Calculated properties

With r2SCAN+rVV10, from the optical spectrum, we obtain for CaMgBiAs (space group I4/mmm) a free-carrier plasma energy of 4.07 eV. With PBEsol, from the optical spectrum, we obtain for Sr2InN (space group Cmcm) (wavelength: 1064, thickness: 10) a free-carrier plasma energy of 2.58 eV.